Simulation summary

| formula | functional | net change in energy since the start [eV] |
|---|---|---|
| GaN: GaN with 1 F, 1 N and 1 Si added, and 1 Ga removed, structure c17626 | r2SCAN | -1.22 |